Relaxed structures from a DFT study of interstitial O in MgO (Fm-3m)

They can include metastable forms and reference structures, such as a clean host or a free molecule. Learned potentials proposed many of the starting structures, and made any amorphous part.

A periodic cell (Mg80O81, charge -2), relaxed in HSE06:
161
Lattice="4.2038 8.4076 -8.4076 8.4076 8.4076 4.2038 8.4076 -8.4076 4.2038" pbc="T T T"
Mg 4.202 6.307 -6.301
O 6.294 6.301 -6.304
Mg 6.306 8.402 -6.307
O 8.378 8.403 -6.304
Mg 8.365 10.536 -6.282
O 8.417 2.106 -4.218
Mg 10.53 2.105 -4.217
Mg 4.209 4.203 -4.202
O 6.304 4.208 -4.215
Mg 8.413 4.224 -4.22
O 10.514 4.2 -4.218
Mg 12.617 4.194 -4.192
O 4.216 6.301 -4.205
Mg 6.308 6.306 -4.209
O 8.402 6.325 -4.225
Mg 10.522 6.308 -4.208
O 6.291 8.402 -4.2
Mg 8.402 8.423 -4.211
O 10.497 8.403 -4.182
Mg 12.635 8.381 -4.161
Mg 10.479 10.536 -4.159
O 12.613 10.514 -4.174
Mg 12.593 12.606 -4.202
O 12.614 14.722 -4.2
O 12.611 6.228 -4.128
O 8.322 10.506 -4.121
O 10.509 12.691 -4.12
O 10.595 2.099 -2.184
O 8.408 4.283 -2.186
O 8.42 -0.005 -2.124
Mg 10.515 0.016 -2.095
O 12.626 -0.005 -2.105
O 2.096 2.103 -2.117
Mg 4.21 2.086 -2.107
O 6.304 2.106 -2.131
Mg 8.438 2.128 -2.146
Mg 12.627 2.101 -2.114
O 14.702 2.097 -2.104
O 4.225 4.184 -2.107
Mg 6.324 4.199 -2.104
Mg 10.506 4.198 -2.098
O 12.622 4.191 -2.094
Mg 14.704 4.217 -2.104
O 16.739 4.281 -2.102
O 6.303 6.314 -2.106
Mg 8.41 6.318 -2.124
O 10.507 6.316 -2.104
Mg 12.609 6.293 -2.093
O 14.705 6.319 -2.091
Mg 16.803 6.316 -2.097
O 8.393 8.406 -2.096
Mg 10.5 8.407 -2.11
O 12.609 8.412 -2.091
Mg 14.725 8.409 -2.086
O 16.839 8.412 -2.079
Mg 8.387 10.513 -2.089
O 10.5 10.514 -2.088
Mg 12.61 10.515 -2.102
O 14.717 10.515 -2.088
Mg 16.816 10.51 -2.096
Mg 10.504 12.632 -2.085
O 12.613 12.616 -2.09
Mg 14.708 12.61 -2.104
O 16.811 12.603 -2.1
O 6.018 -0.279 -0.286
O 8.693 2.38 -0.287
Mg 6.278 -2.139 -0.027
O 8.416 -2.122 -0.003
Mg 10.512 -2.097 0.018
Mg 0.006 -0.001 -0.001
O 2.088 -0.004 -0.01
Mg 4.159 -0.026 -0.031
Mg 8.42 -0.001 -0.005
O 10.539 -0.005 -0.002
Mg 12.611 -0.006 0.001
Mg 2.11 2.102 -0.009
O 4.181 2.107 -0.012
Mg 6.299 2.103 -0.013
Mg 10.553 2.128 -0.024
O 12.622 2.097 0.003
Mg 14.698 2.101 0.012
Mg 4.207 4.202 0.012
O 6.302 4.224 -0.009
Mg 8.434 4.241 -0.027
Mg 12.621 4.217 0.002
O 14.702 4.191 -0.008
Mg 16.819 4.198 -0.004
O 10.586 4.281 0
Mg 6.306 6.299 0
O 8.405 6.318 -0.005
Mg 10.521 6.316 -0.005
O 12.619 6.319 -0.011
Mg 14.715 6.293 -0.009
O 16.818 6.316 0.002
Mg 18.915 6.318 0.022
Mg 8.402 8.405 -0.006
O 10.486 8.412 -0.023
Mg 12.599 8.409 -0.016
O 14.716 8.412 -0.011
Mg 16.824 8.407 0.008
O 18.932 8.406 -0.006
Mg 10.509 10.51 -0.006
O 12.608 10.515 -0.014
Mg 14.714 10.515 0
O 10.514 12.603 -0.002
O 7.355 1.051 1.051
O 14.713 6.228 2.026
O 12.529 8.411 2.016
Mg 6.305 -4.198 2.101
O 8.413 -4.217 2.1
Mg 10.531 -4.216 2.104
O 10.594 -2.182 2.102
Mg 4.201 -2.097 2.084
O 6.297 -2.122 2.105
Mg 8.435 -2.139 2.129
Mg 12.628 -2.122 2.107
Mg 6.293 -0.002 2.108
Mg 10.555 -0.026 2.132
O 12.626 -0.004 2.112
Mg 14.708 -0.001 2.103
Mg 8.413 2.103 2.114
O 10.532 2.107 2.114
Mg 12.603 2.102 2.111
O 14.691 2.097 2.125
Mg 6.279 4.241 2.129
O 8.411 4.224 2.11
Mg 10.506 4.202 2.089
O 12.609 4.193 2.104
Mg 14.708 4.193 2.09
O 16.811 4.2 2.116
O 6.308 6.319 2.107
Mg 8.407 6.299 2.102
O 10.495 6.309 2.097
Mg 12.615 6.312 2.106
Mg 16.803 6.308 2.106
O 18.922 6.325 2.124
O 8.406 8.408 2.095
Mg 10.497 8.404 2.082
Mg 14.689 8.381 2.059
O 8.695 -0.278 2.387
O 6.02 2.381 2.389
O 8.43 -6.311 4.18
O 10.512 -4.214 4.201
Mg 10.506 -2.096 4.2
O 12.626 -2.098 4.208
Mg 12.624 -0.003 4.224
O 14.715 0.001 4.211
Mg 10.503 2.086 4.209
O 12.617 2.103 4.218
Mg 14.707 2.105 4.21
O 16.808 2.101 4.206
O 10.488 4.184 4.209
Mg 12.589 4.191 4.202
O 14.708 4.191 4.206
Mg 16.816 4.21 4.204
O 12.527 6.226 4.204
Mg 10.493 6.285 4.199
O 10.592 0.003 4.289
Mg 14.719 -0.003 6.312
O 14.72 2.101 6.304
Mg 16.821 2.105 6.3

A periodic cell (Mg80O81), relaxed in HSE06:
161
Lattice="4.2038 8.4076 -8.4076 8.4076 8.4076 4.2038 8.4076 -8.4076 4.2038" pbc="T T T"
Mg 4.206 6.305 -6.305
O 6.307 6.305 -6.308
Mg 8.397 6.294 -6.308
Mg 6.297 8.396 -6.308
Mg 8.261 10.526 -6.291
O 8.413 2.103 -4.212
Mg 10.518 2.102 -4.211
O 2.107 4.202 -4.198
Mg 4.208 4.203 -4.203
O 6.309 4.205 -4.208
Mg 8.409 4.204 -4.208
O 10.509 4.202 -4.207
O 4.213 6.3 -4.203
Mg 6.309 6.307 -4.205
O 8.41 6.309 -4.209
Mg 10.509 6.295 -4.196
O 12.608 6.3 -4.205
O 6.301 8.403 -4.206
Mg 8.405 8.424 -4.203
O 10.507 8.417 -4.215
Mg 12.594 12.614 -4.202
O 8.328 10.517 -4.127
Mg 10.491 10.526 -4.058
O 10.502 12.689 -4.127
O 8.418 -0.005 -2.12
Mg 10.517 0.001 -2.102
O 12.617 -0.002 -2.107
O 2.106 2.101 -2.104
Mg 4.198 2.1 -2.113
O 6.311 2.099 -2.139
Mg 8.439 2.096 -2.127
O 10.534 2.103 -2.125
Mg 12.611 2.103 -2.11
O 14.679 2.103 -2.104
O 4.215 4.195 -2.098
Mg 6.311 4.213 -2.113
O 8.409 4.208 -2.111
Mg 10.511 4.204 -2.105
O 12.605 4.21 -2.105
Mg 14.688 4.233 -2.099
O 16.737 4.282 -2.095
O 6.31 6.304 -2.102
Mg 8.408 6.306 -2.103
O 10.506 6.307 -2.104
Mg 12.604 6.314 -2.106
O 14.689 6.329 -2.105
Mg 16.786 6.33 -2.098
Mg 6.304 8.407 -2.101
O 8.406 8.404 -2.094
Mg 10.505 8.399 -2.092
O 12.601 8.416 -2.108
Mg 14.704 8.412 -2.105
O 16.811 8.415 -2.102
Mg 8.376 10.515 -2.079
O 10.505 10.512 -2.067
Mg 12.618 10.512 -2.092
O 14.71 10.511 -2.102
Mg 16.814 10.509 -2.101
Mg 10.504 12.64 -2.079
O 12.615 12.61 -2.096
Mg 14.71 12.612 -2.104
O 16.811 12.608 -2.103
O 6.314 -0.078 -0.079
Mg 6.324 2.085 -0.148
O 8.488 2.094 -0.079
Mg 6.31 -2.126 -0.029
O 8.417 -2.119 -0.006
Mg 10.518 -2.102 0.002
Mg 0.004 0.002 -0.002
O 2.108 0.003 -0.001
Mg 4.222 -0.003 -0.004
Mg 8.421 -0.012 -0.012
O 10.532 -0.007 -0.006
Mg 12.617 -0.006 -0.003
Mg 2.095 2.102 -0.014
O 4.216 2.101 0.008
Mg 10.535 2.097 -0.028
O 12.612 2.102 -0.001
Mg 14.689 2.107 0.026
Mg 4.204 4.205 0.017
O 6.308 4.194 0.009
Mg 8.411 4.187 -0.003
O 10.515 4.208 0
Mg 12.607 4.21 0.001
O 14.692 4.21 0.004
Mg 16.802 4.215 0.01
Mg 6.307 6.316 -0.01
O 8.406 6.302 0.003
Mg 10.507 6.304 -0.001
O 12.603 6.311 -0.003
Mg 14.706 6.306 -0.004
O 16.806 6.322 0.004
Mg 18.914 6.33 0.027
Mg 8.407 8.407 0.002
O 10.506 8.406 0.002
Mg 12.607 8.408 -0.003
O 14.708 8.409 -0.008
Mg 16.816 8.409 -0.003
O 18.922 8.413 -0.002
Mg 10.508 10.51 0.005
O 12.612 10.509 -0.001
Mg 14.716 10.509 -0.007
O 6.71 1.698 1.698
Mg 6.306 -4.211 2.099
O 8.412 -4.211 2.1
Mg 10.52 -4.208 2.103
O 6.306 -2.139 2.098
Mg 8.437 -2.127 2.095
O 10.535 -2.125 2.103
Mg 12.619 -2.111 2.104
Mg 6.322 -0.148 2.084
O 8.486 -0.078 2.093
O 4.213 0.009 2.1
Mg 10.535 -0.029 2.097
O 12.618 -0.006 2.103
Mg 8.555 2.086 2.085
O 10.545 2.1 2.102
Mg 12.612 2.101 2.108
O 14.69 2.101 2.123
O 8.399 4.195 2.102
Mg 10.519 4.215 2.102
O 12.606 4.206 2.104
Mg 14.706 4.203 2.1
O 16.805 4.209 2.118
Mg 6.29 4.352 2.118
O 6.306 6.342 2.103
Mg 8.419 6.317 2.103
O 10.509 6.306 2.102
Mg 12.61 6.306 2.099
O 14.708 6.288 2.082
Mg 16.815 6.306 2.101
O 18.923 6.324 2.12
O 8.413 8.411 2.101
Mg 10.514 8.407 2.101
O 12.608 8.409 2.094
Mg 14.719 8.379 2.077
O 5.903 2.505 2.503
O 8.412 -6.306 4.194
Mg 8.407 -4.204 4.201
O 10.505 -4.206 4.2
Mg 10.51 -2.102 4.203
O 12.616 -2.096 4.202
Mg 8.408 -0.002 4.184
O 10.515 0.003 4.205
Mg 12.612 0.001 4.205
O 14.714 0.002 4.205
O 8.396 2.103 4.193
Mg 10.518 2.101 4.215
O 12.608 2.102 4.211
Mg 14.706 2.102 4.209
O 16.811 2.101 4.21
O 10.504 4.201 4.202
Mg 12.608 4.202 4.204
O 14.709 4.198 4.204
Mg 16.815 4.202 4.205
O 8.414 6.313 4.202
Mg 10.51 6.306 4.203
O 12.606 6.298 4.204
Mg 14.714 0.008 6.306
O 14.714 2.102 6.305
Mg 16.817 2.102 6.303

A periodic cell (Mg80O81), relaxed in HSE06:
161
Lattice="4.2038 8.4076 -8.4076 8.4076 8.4076 4.2038 8.4076 -8.4076 4.2038" pbc="T T T"
Mg 4.179 6.311 -6.28
Mg 6.293 8.42 -6.297
Mg 8.404 10.534 -6.279
O 6.227 6.314 -6.229
Mg 8.39 6.323 -6.16
O 8.4 8.486 -6.229
Mg 12.586 0.03 -4.202
O 8.404 2.104 -4.206
Mg 10.503 2.111 -4.208
O 12.587 2.126 -4.207
Mg 4.203 4.204 -4.203
O 6.305 4.201 -4.197
Mg 8.403 4.196 -4.194
O 10.499 4.213 -4.21
Mg 12.602 4.209 -4.207
O 4.18 6.305 -4.183
Mg 6.275 6.312 -4.181
O 8.403 6.309 -4.169
Mg 10.516 6.309 -4.195
O 12.608 6.308 -4.204
O 6.296 8.414 -4.188
Mg 8.403 8.437 -4.181
O 10.514 8.407 -4.198
O 8.414 10.528 -4.186
Mg 10.511 10.51 -4.203
O 10.516 12.61 -4.209
Mg 12.603 12.601 -4.206
O 12.577 14.716 -4.206
O 8.413 0.005 -2.102
Mg 10.505 0.007 -2.102
O 12.59 0.007 -2.098
O 2.106 2.109 -2.103
Mg 4.205 2.113 -2.112
O 6.304 2.099 -2.099
Mg 8.405 2.101 -2.103
O 10.501 2.108 -2.105
Mg 12.604 2.103 -2.106
O 14.704 2.119 -2.098
O 4.205 4.206 -2.101
Mg 6.305 4.204 -2.1
O 8.405 4.203 -2.1
Mg 10.506 4.205 -2.105
O 12.606 4.206 -2.11
Mg 14.714 4.206 -2.105
O 6.301 6.306 -2.096
Mg 8.406 6.307 -2.097
O 10.51 6.306 -2.103
Mg 12.614 6.306 -2.109
O 14.718 6.307 -2.11
Mg 6.306 8.407 -2.101
O 8.413 8.407 -2.096
Mg 10.514 8.408 -2.101
O 12.615 8.41 -2.106
Mg 14.715 8.409 -2.106
Mg 8.416 10.51 -2.1
O 10.519 10.505 -2.101
Mg 12.614 10.512 -2.104
O 14.716 10.514 -2.107
Mg 16.815 10.5 -2.095
Mg 10.515 12.606 -2.105
O 12.607 12.608 -2.104
Mg 14.711 12.629 -2.101
Mg 6.453 -2.118 -0.017
O 8.443 -2.103 0
Mg 10.51 -2.102 0.006
O 6.297 -0.009 -0.001
Mg 8.417 0.012 0
O 10.504 0.003 0.002
Mg 12.604 0 -0.002
O 2.024 0.079 0.007
Mg 4.189 0.148 0.016
Mg 2.073 2.127 0.004
O 4.204 2.139 0.001
Mg 6.317 2.114 0
O 8.407 2.103 0
Mg 10.508 2.103 -0.003
O 12.606 2.085 -0.021
Mg 14.714 2.103 -0.001
Mg 4.204 4.212 0
O 6.311 4.208 -0.001
Mg 8.412 4.204 -0.001
O 10.506 4.206 -0.008
Mg 12.617 4.176 -0.026
O 14.724 4.199 -0.018
Mg 16.823 4.205 0
Mg 6.307 6.306 -0.003
O 8.412 6.305 -0.002
Mg 10.503 6.304 -0.012
O 12.617 6.304 -0.038
Mg 14.745 6.301 -0.026
O 16.839 6.308 -0.024
Mg 18.917 6.308 -0.008
Mg 8.418 8.404 0.001
O 10.521 8.4 0.004
Mg 12.616 8.417 -0.012
O 14.715 8.412 -0.01
Mg 16.817 8.409 -0.003
O 18.911 8.415 -0.003
Mg 10.517 10.502 0.002
O 12.615 10.509 0
Mg 14.714 10.51 -0.001
O 10.516 12.606 0
O 3.801 -1.697 0.401
O 12.62 4.127 2.023
Mg 12.63 6.289 1.953
O 14.793 6.299 2.023
Mg 6.306 -4.205 2.082
O 8.413 -4.2 2.103
Mg 10.511 -4.202 2.103
O 6.294 -2.101 2.091
Mg 8.416 -2.102 2.113
O 10.506 -2.101 2.109
Mg 12.604 -2.101 2.107
Mg 6.289 0.003 2.103
O 8.402 -0.002 2.1
Mg 10.506 -0.001 2.102
O 12.607 -0.005 2.102
O 6.312 2.11 2.1
Mg 8.408 2.103 2.101
O 10.504 2.095 2.102
Mg 12.616 2.079 2.072
O 14.723 2.086 2.096
O 4.209 4.21 2.099
Mg 6.31 4.206 2.099
O 8.414 4.207 2.101
Mg 10.527 4.202 2.098
Mg 14.727 4.193 2.09
O 16.837 4.198 2.096
O 6.31 6.307 2.092
Mg 8.4 6.307 2.088
O 10.522 6.306 2.11
Mg 16.84 6.301 2.074
O 18.917 6.306 2.101
O 8.403 8.406 2.098
Mg 10.51 8.41 2.119
O 12.614 8.398 2.111
Mg 14.717 8.391 2.099
O 13.015 5.903 3.8
O 10.506 -4.196 4.203
Mg 10.509 -2.101 4.205
O 12.612 -2.101 4.203
Mg 8.404 0.001 4.202
O 10.505 -0.003 4.203
Mg 12.611 -0.007 4.201
O 14.718 -0.006 4.202
O 8.409 2.102 4.202
Mg 10.498 2.091 4.201
O 12.612 2.066 4.2
Mg 14.743 2.078 4.197
O 16.84 2.08 4.205
Mg 12.628 4.057 4.185
O 14.792 4.127 4.194
O 10.519 4.214 4.202
Mg 16.841 4.175 4.199
Mg 10.363 6.323 4.218
Mg 12.62 -2.101 6.298
O 12.611 -0.001 6.303
Mg 14.713 0 6.302
O 14.71 2.097 6.305
Mg 16.816 2.103 6.304
O 12.609 4.215 6.294

A periodic cell (Mg80O81, charge -2), relaxed in HSE06:
161
Lattice="4.2038 8.4076 -8.4076 8.4076 8.4076 4.2038 8.4076 -8.4076 4.2038" pbc="T T T"
O 8.389 4.206 -6.278
Mg 4.182 6.312 -6.288
Mg 8.371 6.339 -6.255
Mg 6.303 8.409 -6.304
Mg 8.399 10.529 -6.279
O 6.214 6.31 -6.218
O 8.401 8.495 -6.216
Mg 12.596 0.02 -4.201
O 8.399 2.119 -4.201
Mg 10.501 2.096 -4.189
O 12.598 2.122 -4.188
O 2.11 4.207 -4.189
Mg 4.192 4.21 -4.198
O 6.285 4.21 -4.193
Mg 8.392 4.211 -4.207
O 10.501 4.215 -4.188
Mg 12.618 4.212 -4.183
O 4.175 6.308 -4.175
Mg 6.279 6.316 -4.186
O 8.392 6.317 -4.184
Mg 10.502 6.318 -4.199
O 12.609 6.318 -4.184
O 6.295 8.411 -4.184
Mg 8.396 8.435 -4.182
O 10.505 8.42 -4.187
Mg 12.6 8.414 -4.201
O 8.407 10.536 -4.177
Mg 10.501 10.518 -4.193
O 12.593 10.512 -4.197
O 10.518 12.613 -4.202
Mg 12.605 12.613 -4.2
O 12.594 14.716 -4.201
Mg 6.326 0.044 -2.124
Mg 10.512 0.02 -2.094
O 12.594 -0.006 -2.104
O 8.478 0.084 -2.097
O 2.11 2.113 -2.092
Mg 4.198 2.103 -2.097
O 6.297 2.122 -2.102
Mg 8.413 2.119 -2.102
O 10.511 2.122 -2.108
Mg 12.608 2.096 -2.106
O 14.71 2.119 -2.094
O 4.2 4.212 -2.09
Mg 6.294 4.208 -2.103
O 8.378 4.216 -2.119
Mg 10.491 4.212 -2.112
O 12.608 4.215 -2.107
Mg 14.716 4.211 -2.089
O 6.293 6.312 -2.095
Mg 8.401 6.314 -2.102
O 10.5 6.318 -2.111
Mg 12.606 6.318 -2.096
O 14.717 6.317 -2.111
O 8.406 8.406 -2.099
Mg 10.509 8.414 -2.094
O 12.604 8.42 -2.108
Mg 14.712 8.435 -2.113
Mg 8.404 10.522 -2.078
O 10.515 10.512 -2.098
Mg 12.607 10.518 -2.102
O 14.702 10.536 -2.118
Mg 10.503 12.613 -2.096
O 12.591 12.613 -2.093
Mg 14.702 12.634 -2.103
O 12.605 2.032 -0.071
O 10.421 4.214 -0.08
O 16.894 6.31 -0.077
O 14.707 8.495 -0.079
Mg 6.305 -2.094 0.018
O 8.424 -2.09 0.017
Mg 10.495 -2.094 0.014
Mg 4.171 0.044 0.033
O 6.303 0.027 0.014
Mg 8.398 0.005 -0.007
O 10.501 -0.003 0.008
Mg 12.6 -0.003 -0.006
O 2.02 0.084 0.005
Mg 2.084 2.119 0.01
O 4.2 2.122 0.01
Mg 6.299 2.103 0.006
O 8.387 2.113 0.001
Mg 10.507 2.115 0.009
Mg 14.695 2.111 0.009
Mg 4.203 4.208 0.011
O 6.298 4.212 -0.002
Mg 8.389 4.208 -0.015
Mg 12.581 4.185 -0.038
O 14.719 4.206 -0.017
Mg 16.814 4.227 0.012
Mg 6.306 6.316 -0.001
O 8.395 6.314 -0.009
Mg 10.51 6.297 0
O 12.603 6.317 -0.024
Mg 14.738 6.339 -0.04
Mg 18.927 6.312 -0.007
Mg 8.423 8.402 0.007
O 10.525 8.395 0
Mg 12.624 8.41 0.003
Mg 16.805 8.409 0.009
O 18.922 8.402 0.013
Mg 10.52 10.496 0.01
O 12.603 10.525 0.001
Mg 14.709 10.529 -0.017
O 3.912 -1.817 0.293
O 12.317 3.933 1.822
O 14.993 6.591 1.82
Mg 10.516 -4.2 2.127
O 6.301 -2.09 2.137
Mg 8.395 -2.11 2.112
O 10.509 -2.093 2.122
Mg 12.599 -2.092 2.113
Mg 6.281 0.002 2.109
O 8.38 -0.012 2.113
Mg 10.481 -0.005 2.105
O 12.6 -0.005 2.11
Mg 14.707 0.014 2.108
O 10.419 2.029 2.107
O 6.302 2.118 2.111
Mg 8.385 2.089 2.102
Mg 12.578 2.072 2.08
O 14.716 2.089 2.104
O 4.212 4.21 2.101
Mg 6.305 4.21 2.106
O 8.387 4.207 2.098
Mg 10.458 4.185 2.077
Mg 14.721 4.21 2.101
O 16.839 4.207 2.105
O 6.322 6.308 2.084
Mg 8.409 6.313 2.098
O 10.481 6.318 2.095
Mg 12.599 6.314 2.094
Mg 16.852 6.34 2.083
O 18.922 6.309 2.11
O 8.404 8.405 2.105
Mg 10.507 8.413 2.119
O 12.602 8.435 2.099
Mg 6.323 -4.223 2.15
O 8.484 -4.193 2.193
O 13.656 5.262 3.158
O 10.527 -4.192 4.232
Mg 10.504 -2.094 4.215
O 12.612 -2.095 4.207
O 10.499 -0.001 4.211
Mg 12.605 0.014 4.209
O 14.712 -0.005 4.207
O 16.893 2.029 4.209
Mg 10.501 2.114 4.191
O 12.597 2.089 4.212
Mg 14.735 2.072 4.236
O 10.474 4.207 4.211
Mg 12.592 4.21 4.215
Mg 16.854 4.185 4.24
Mg 10.46 6.339 4.233
O 14.995 3.933 4.494
Mg 12.625 -2.091 6.298
O 12.61 0.004 6.296
Mg 14.712 -0.003 6.323
Mg 12.618 2.111 6.307
Mg 16.805 2.115 6.307
O 14.707 2.032 6.387
